Calculations on orthorhombic Ba4Bi2S (space group Pbam) with r²SCAN+rVV10 yield an E_f of -1.44 eV atom⁻¹.
Calculations on monoclinic CuCdAlTe3 (space group Cm) with r²SCAN+rVV10 yield a lattice contribution to the thermal conductivity along a at 300 K (Boltzmann transport, r2SCAN functional) of 5.00 W/(m K), a lattice thermal cond. κ_latt ∥ b (T = 300 K, r2SCAN, Boltzmann eq.) of 6.36 W/(m K), a lattice thermal conductivity along the c axis at 300 K (BTE, r2SCAN) of 5.23 W/(m K), a MFP below which phonons contribute 50% of κ_lat at 300 K (r²SCAN, BTE) of 135.8 nm, a directionally averaged lattice thermal conductivity κ_l at 300 K for a monoisotopic composition (Peierls–Boltzmann equation, r2SCAN) of 5.62 W/(m K) and a fractional four-phonon contribution to the inverse lifetime of heat-carrying phonons at 300 K from Boltzmann transport theory at the r2SCAN level of 17.8 %.
Calculations on orthorhombic LiPd4O5 (space group Pmmm) with r2SCAN yield an E_f of -0.85 eV atom⁻¹.
Calculations on cubic SrLaAlTiO6 (space group F-43m) with HSE06 yield a calculated E_g (direct) of 4.46 eV.
With r2SCAN, we obtain for trigonal Sc4TiTaMo4C10 (space group P-3m1) a magnetic moment of 0.00 Bohr magnetons per atom.
With HSE06, we obtain for trigonal CdInPS (space group P3m1) an E_f of -0.54 eV atom⁻¹.
With SCAN, we obtain for orthorhombic La2RuIrO7 (space group Imma) a maximum atomic magnetic moment μ_max of 1.09 μ_B and a saturation magnetization of 0.00 T.
Calculations on SnSb2Te4 (space group R-3m) (temperature: 600, bands: hse06, carriers: holes, doping: 19) with phonons at Γ and the response to a field (r²SCAN+rVV10) yield a low-frequency dielectric constant used as input to AMSET of 284.8 and an effective polar phonon frequency in energy units of 17 meV.
Calculations on tetragonal HfTa2Nb5 (space group P4/mmm) with isotropic Eliashberg theory in r²SCAN yield a superconducting transition temperature from isotropic Eliashberg theory of 18.7 K.
Calculations on SbSi3Te6 (space group R-3) with HSE06+D3 yield a mean atomic volume of 30.2 A^3/atom.
With PBEsol, we obtain for trigonal BaNi4 (space group P-3) a calculated E_g of 0.00 eV.
With HSE06+D3, we obtain for orthorhombic GaTeBr (space group Pnnm) a calculated E_g (direct) of 2.97 eV, a crystal density of 5.17 g cm⁻³ and a formation energy ΔE_cp relative to the most competing phases of -41 meV per atom. Measurements on GaTeBr (phase not stated) find a density of 4.83 g/cm³.
Calculations on orthorhombic TaPo2Te3 (space group Cmcm) with rev-vdW-DF2 yield a mean atomic volume of 31.7 A^3/atom.
Calculations on trigonal PbRe2O8 (space group P-3) with r2SCAN yield an E_f of -1.74 eV atom⁻¹.
With r2SCAN, we obtain for a (10-10) slab of 2H-GaSb a surface energy γ of 0.47 J m⁻².
Calculations on orthorhombic Cs4Pt (space group Cmcm) with r2SCAN yield a crystal density of 3.03 g cm⁻³, a formation energy ΔE_cp relative to the most competing phases of 28 meV per atom, a cohesive energy (E_coh) of 1.74 eV atom⁻¹ and a Fermi-level density of states of 0.71 per eV per atom.
With r2SCAN, we obtain for a (110) slab of cubic PtN2 (space group Pa-3) (remark: may be polar) a surface energy γ of 2.79 J m⁻².
With r2SCAN, we obtain for a (100) slab of orthorhombic Cu2SiTe3 (space group Cmc21) a surface energy γ of 0.25 J m⁻².
Calculations on orthorhombic LiGdTi2O6 (space group Cmc21) with r2SCAN (remark: without LO-TO splitting) yield a highest-frequency Γ mode without LO–TO splitting of 831 cm⁻¹.
Calculations on rhombohedral Cs8Pb7CdO12 (space group R3) with HSE06 yield a calculated band gap in the presence of spin-orbit coupling of 2.26 eV, a crystal density of 6.00 g cm⁻³ and a formation energy ΔE_cp relative to the most competing phases of 18 meV per atom.
With r2SCAN, we obtain for ZnCo2O4 (space group P4122) a crystal density of 6.01 g cm⁻³, a formation energy ΔE_cp relative to the most competing phases of 159 meV per atom and a cohesive energy (E_coh) of 4.52 eV atom⁻¹.
With r2SCAN, we obtain for monoclinic YbLu3AlSiO9 (space group P21/c) a magnetic moment of 0.00 Bohr magnetons per atom.
Calculations on orthorhombic Zn2AsN3 (space group Cmc21) with HSE06 yield a calculated E_g (direct) of 3.18 eV, a crystal density of 5.95 g cm⁻³ and a formation energy ΔE_cp relative to the most competing phases of 82 meV per atom.
With strained cells' stresses (r²SCAN+rVV10), we obtain for monoclinic PbSnS2 (space group P21/c) (temperature: 600, bands: hse06, carriers: electrons, doping: 19) a longitudinal modulus M passed to AMSET of 61 GPa.
With r²SCAN+U, we obtain for orthorhombic LuCuO3 (space group Pbcm) a compression modulus of 153 GPa.
With DD-r²SCANH with spin-orbit coupling, we obtain for Ag2MgTe2 (space group P42/nmc) a calculated E_g of 1.28 eV.
With r2SCAN, we obtain for CaHfO3 (space group R3c) a magnetic moment of 0.00 Bohr magnetons per atom.
Calculations on monoclinic FeVO4 (space group C2/m) with r²SCAN+U yield an E_f of -2.04 eV atom⁻¹. When FeVO4 (P-1) is measured, the formation enthalpy is -277.72 kcal/mol (298 K).
Calculations on tetragonal Zn10Si9As4P12Te4 (space group I-4) with r²SCANh yield a mean atomic volume of 21.0 A^3/atom.
Calculations on hexagonal NbBeB (space group P63/mmc) with r2SCAN yield an E_f of -0.70 eV atom⁻¹.
Calculations on HgBeTe2 (space group I-42d) with r²SCAN+rVV10 yield a crystal density of 6.94 g cm⁻³, a formation energy ΔE_cp relative to the most competing phases of 13 meV per atom and a cohesive energy (E_coh) of 2.69 eV atom⁻¹.
With r2SCAN, we obtain for a (11-20) slab of trigonal Sr2In3GaAs4 (space group P3m1) a work function of 3.52 eV.